Calculated properties

We ran DFT-r2SCAN on BaNiGe2 (barium nickel germanide) [R-3m, #166] and found that its E_f is -0.5 eV/atom.
When the Ru-Ga-Al compound Ru3Ga2Al [Cmmm, #65] is calculated with PET-OMat-S (machine-learned potential), the E_f is -0.4 eV/atom.
When Ba2Ag2S2Se [C2/m, #12] is calculated with PET-OMat-S+D3(BJ) (machine-learned potential), the E_f is -1.2 eV/atom.
We ran DFT-PBEsol on Ti5Si [Cmmm] (remark: doubtful: it relaxed to a cell whose proportions differ from the given one's by over 8%) and found that its E_f is -0.3 eV/atom.
We ran DFT-r2SCAN on InTeS [P21/c] and found that its E_f is -0.5 eV/atom.
When HfTaNb4B8 (hafnium tantalum niobium boride) [C2/m, #12] is calculated with DFT (LDA) (remark: doubtful: it includes the strain energy of another functional's geometry), the E_f is -0.9 eV/atom.
We ran DFT-PBEsol on Y2MnSe2S2 [Imma, #74] and found that its E_f is -1.5 eV/atom.
We ran DFT-r2SCAN on Ti6Al2C (titanium aluminum carbide) [Fm-3m, #225] and found that its E_f is -0.5 eV/atom.
We ran DFT-r2SCAN on the La-Pt-Al-Sn compound La2Pt4Al3Sn [P-4m2, #115] and found that its E_f is -1.2 eV/atom.
When the Mg-Ta-Rh compound MgTaRh2 [I4/mmm, #139] is calculated with PET-OMAD-S (machine-learned potential), the E_f is -0.6 eV/atom.
We ran HSE06+D3(BJ) on CrTe2I [C2/m, #12] (remark: doubtful: it includes the strain energy of another functional's geometry) and found that its E_f is -0.6 eV/atom.
When Si8C2Sn5Ge [I-42m] is calculated with DFT-PBEsol, the E_f is 0.5 eV/atom.